Computed values

r2SCAN+rVV10 gives the reaction MoCl5 → MoCl4* + Cl* at a full inhibitor layer of butanal (bound by butanal → C4H7O* + ½ H2; 5.9 per nm²) on bare Mo(110) (1.54 nm² cell) (remark: not checked against measurements; the inhibitors move aside, over an unknown barrier; the top may be a constrained point on the way into the layer) a transition-state energy relative to the separated reactants of -0.64 eV.
optB88-vdW//r2SCAN+rVV10 gives the reaction Hf(NMe2)4 → Hf(NMe2)3* + NMe2* (Hf(NMe2)4 = tetrakis(dimethylamido)hafnium) at a full inhibitor layer of aniline (bound by aniline → C6H6N* + ½ H2; 1.9 per nm²) on bare Ru(0001) surface (1.57 nm² periodic slab model) (remark: not checked against measurements; from a constrained structure, not a true saddle) a transition-state energy relative to the separated reactants of 0.36 eV, an activation barrier relative to the adsorbed state of 1.56 eV and a TS energy on the inhibited surface relative to that on the uninhibited surface, each at its best site of 2.92 eV.